{"formula": "Mo4SeTe7", "sg": "Pm", "case": "+3% biaxial strain in the (001) plane", "xc": "GLLB-SC", "harmonic mean of the directional hole effective masses [m0]": 1.701}
{"formula": "rhombohedral YScGa2N4", "sg": "R-3m", "xc": "GGA-PBEsol", "harmonic mean of the directional hole effective masses [m0]": 0.473}
{"formula": "rhombohedral Al2O3", "sg": "R3m", "case": "+2.4% uniaxial strain along [0001], other dimensions held", "xc": "GGA-PBEsol", "harmonic mean of the directional hole effective masses [m0]": 0.765, "E(ε) − E(0) [meV atom⁻¹]": 6.019, "uniaxial stress (+ tensile, − compressive) [GPa]": 8.981}
{"formula": "tetragonal YScInN3", "sg": "I4mm", "case": "+2% biaxial strain in the (100) plane", "xc": "GGA-PBEsol", "remark": "doubtful", "harmonic mean of the directional hole effective masses [m0]": 0.363}
{"formula": "monoclinic ZnSiO3", "sg": "Cm", "xc": "GGA-PBE", "remark": "doubtful", "harmonic mean of the directional hole effective masses [m0]": 1.416}
{"formula": "rhombohedral ScInN2", "sg": "R-3m", "case": "+1.5% uniaxial strain along [0001]", "xc": "GGA-PBEsol", "harmonic mean of the directional hole effective masses [m0]": 0.417, "E(ε) − E(0) [meV atom⁻¹]": 2.659, "uniaxial stress (+ tensile, − compressive) [GPa]": 4.734}
{"formula": "trigonal Mo2Se3Te", "sg": "P3m1", "case": "+1% biaxial strain in the (0001) plane", "xc": "LDA", "harmonic mean of the directional hole effective masses [m0]": 1.011}
{"formula": "2H-WSSe", "sg": "P63mc", "case": "-1% biaxial strain in the (0001) plane", "xc": "PBE+D3(BJ)", "harmonic mean of the directional hole effective masses [m0]": 0.760, "E(ε) − E(0) [meV atom⁻¹]": 3.153, "avg. in-plane stress (+ = tension) [GPa]": -2.772}
{"formula": "hexagonal WMoS2Se2", "sg": "P-6m2", "case": "-0.5% uniaxial strain along [1-100]", "xc": "GGA-PBE", "harmonic mean of the directional hole effective masses [m0]": 0.760}
{"formula": "orthorhombic GeSi3O8", "sg": "Cmmm", "case": "+1.6% biaxial strain in the (001) plane", "xc": "GGA-PBE", "harmonic mean of the directional hole effective masses [m0]": 1.343}
{"formula": "monoclinic GeSiO4", "sg": "Cc", "case": "+1.6% biaxial strain in the (001) plane, other dimensions held", "xc": "revPBE", "remark": "doubtful", "harmonic mean of the directional hole effective masses [m0]": 3.528}
{"formula": "rhombohedral BaTiO3", "sg": "R3m", "case": "+1.6% uniaxial strain along [0001], other dimensions held", "xc": "GGA-PBEsol", "remark": "doubtful", "harmonic mean of the directional hole effective masses [m0]": 1.182}
{"formula": "monoclinic MgCdZnO3", "sg": "P21", "xc": "GGA-PBEsol", "remark": "doubtful: it relaxed to a cell whose proportions differ from the given one's by over 8%", "harmonic mean of the directional hole effective masses [m0]": 0.665, "G_Hill [GPa]": 30.09, "Hill-averaged Young's modulus [GPa]": 83.13, "ν_VRH": 0.382, "longitudinal wave velocity of the polycrystalline aggregate [km/s]": 5.449}
{"formula": "orthorhombic NaCuH2Se2", "sg": "Pccm", "xc": "GGA-PBE", "remark": "doubtful", "harmonic mean of the directional hole effective masses [m0]": 0.968}
{"formula": "BaSrTi2O6", "sg": "P4mm", "xc": "revPBE", "harmonic mean of the directional hole effective masses [m0]": 1.198}
{"formula": "trigonal ScAl3N4", "sg": "P3m1", "xc": "r²SCAN", "harmonic mean of the directional hole effective masses [m0]": 1.375}